According to r²SCAN+rVV10, the band of the C-C stretch of CH bonded to two C and Hf (the lower in wavenumber of 2 such; 2 modes per cell) at the reacting site after the step O-Hf(C5H5)2Cl* + H2O → O-Hf(C5H5)2(OH)* + HCl (earlier: HfCp2Cl2 binds at O-H and loses Cl as HCl) on α-cristobalite SiO2(101) with a single-silanol density of 4.9 nm⁻² (1.6 nm² cell) (remark: not checked against measurements; the product may have lower forms) has an out-of-plane IR intensity per cell of 4.1 km/mol.